DFT results

crystal & symmetry & case & functional & result \\
\hline
MoRh7 & Fm-3m & neutral antisite Mo on the Rh sublattice (next to 2 Mo and 10 Rh), 32-atom cell & HSE12 & density of electronic states g(E) within roughly 0.4 eV on either side of the Fermi level 0.635 states/eV per atom \\
Ti3NbC2N2 & R3m & (11-20) surface plane, 4.6 Å film & r²SCAN+rVV10 & calculated band gap E_g 0.00 eV \\